* Ba4CaSn3O12 (Im-3m), neutral Sn vacancy, 40-atom cell: PBEsol density of states within about 0.4 eV of the Fermi energy 0.941 states/eV per atom
* AgGeSiP3 (Cm), (010) slab, 7.5 Å film: PBEsol+D3(BJ) (remark: doubtful: it includes the strain energy of another functional's geometry) specific surface energy 1.01 J m-2
* La2H5 (I4_1/amd), neutral oxygen at an interstitial site, 28-atom cell: r2SCAN maximum host-atom displacement 2.561 angstrom
* Ti2VPd9 (P4/mmm), neutral vacancy on the palladium sublattice (site 4 of 4), 48-atom cell, from the pure elements: r²SCAN+rVV10 (remark: doubtful: it includes the strain energy of another functional's geometry) defect formation enthalpy ΔHf 2.28 eV
* Al2PSb (Pmc21), (110) surface, 10.6 Å film: LAK ionization potential (IP) 5.48 eV
* TaMo (C2/m): MS0 (remark: doubtful: it includes the strain energy of another functional's geometry) formation energy from the elements -0.16 eV/atom
* TaWGe2Si2 (P4/mmm): HSE06 (remark: doubtful: it includes the strain energy of another functional's geometry) formation energy from the elements -0.24 eV/atom
* NbMo4Cr (P4/mmm), (101) slab, 11.8 Å film: r²SCAN+rVV10 density of states within about 0.2 eV of the Fermi energy 0.745 states/eV per atom
* Ba3Sc2Bi4 (C2/m): PBEsol lattice constant a 15.22 angstrom, unit-cell edge length b 4.929 angstrom, c-axis lattice parameter 10.48 angstrom, density 6.602 g/cc, mean distance to the closest neighbouring atom 3.053 angstrom, β (conventional cell) 121.1 deg
* Se (Pm-3m), substitutional iodine atom, 1 in 32: HISS density of states within about 0.4 eV of the Fermi energy 0.423 states/eV per atom
* Fe8Pt (I4/mmm): HISS density of states within about 0.2 eV of the Fermi energy 0.313 states/eV per atom, spin polarization ratio near the Fermi energy -43.08 %, max. atomic spin moment ms 3.119 μB
* KLiCrO4 (I-4), (100) slab, 13.8 Å film: HSE06 ionization potential (IP) 7.69 eV
* alpha-ZrNCl (Pmmn), nanosheet, 2 layers: r²SCAN+D3(BJ) mean distance to the closest neighbouring atom 2.297 angstrom, out-of-plane distance between the outermost atoms 13.73 angstrom, average spacing between adjacent layers 8.086 angstrom
* Mg2Cd2Se3Te (Cm), neutral Se vacancy (next to 3 Cd and 1 Mg), 32-atom cell, from the pure elements: HSE06 defect formation enthalpy ΔHf 3.34 eV
* Ba2SnTe3 (P-3m1), (11-20) slab, 7.1 Å film: LDA (remark: doubtful: it includes the strain energy of another functional's geometry) specific surface energy 0.67 J m-2
* NaGeP (P6_3mc), neutral germanium antisite on the phosphorus site, 24-atom cell, from the pure elements: r2SCAN (remark: doubtful) defect formation enthalpy ΔHf 1.31 eV